First-principles data

Nb$_4$Se$_7$S (space group No. 156) / DFT (LDA) (remark: doubtful: it includes the strain energy of another functional's geometry) / energy of mixing from NbSe2 and NbS2 in the P-3m1 structure 0.830 meV/atom